Computed values

We ran HSE06 ΔSCF on r²SCAN geometries on Zn on Ga's site next to a vacancy of O in β-Ga2O3 in C2/m (charge -1, on the O site with 3 Ga at 1.84 to 1.94 Å and the Ga site with 6 O at 1.94 to 2.07 Å, atom: Zn with 5 O at 1.98 to 2.15 Å, part of the defect) (remark: such values missed their lab check, which had only other elements) and found that its Zn 2p core-level binding energy shift relative to substitutional Zn on the Ga site in charge state -1 is 0.51 eV.
When a Zn atom (neighbours O at 1.95, 1.96 and 2.03 Å; H at 1.68 Å; nearest metal Zn at 2.98 Å; 1.68 Å from the defect) at an O vacancy holding one H (charge +1; as H on metal; the missing O was bonded to 2 In and 2 Zn; nearest metals Zn at 1.9 Å, In at 2.2 Å, In at 2.4 Å, Zn at 2.7 Å and Zn at 3.6 Å) in amorphous ternary oxide containing indium and zinc in a mole ratio of 1 to 5 is calculated with HSE06 ΔSCF on r²SCAN geometries (remark: not checked against measurements; a learned potential made the glass; without the cell's charged background, about 0.2 eV higher per unit of positive charge), the Zn 2p chemical shift in binding energy, referenced to the average of all Zn sites in the defect-free film is 0.10 eV.
We ran LAK ΔSCF on r²SCAN geometries on a random atom in amorphous ternary oxide containing indium and zinc in a mole ratio of 2 to 1 (defect-free) (remark: not checked against measurements; a learned potential made the glass) and found that its Eb(Zn 2p, highest of 16 sites) − Eb(Zn 2p, defect-free film mean) is 0.53 eV, its Zn 2p binding energy shift scatter (1σ, 16 sites) is 0.30 eV, its average Zn 2p binding energy shift of the 13 Zn atoms coordinated by 4 O, with respect to the Zn average in the defect-free film is -0.02 eV and its average Zn 2p binding energy shift of the 3 Zn atoms coordinated by 5 O, with respect to the Zn average in the defect-free film is -0.16 eV.
We ran r²SCAN ΔSCF on HSE06 geometries on a Zn atom (bonded to 4 O at 1.91 to 2.07 Å; 2.1 Å from the defect's centre; 5.4 Å into the amorphous In3GaZn2O8 from the interface) at an O vacancy (charge 0; 4.0 Å into the amorphous In3GaZn2O8 from the interface) in a stack of amorphous HfO2/amorphous In3GaZn2O8 heterostructure (remark: atoms' shifts narrowly missed their lab check; one small model of the interface; includes a wider rearrangement of the stack; atoms move off their sites; the defect has rebonded away from its first site) and found that its EB − ⟨EB⟩ for Zn 2p (average taken inside the amorphous In3GaZn2O8 without the defect) is 0.30 eV.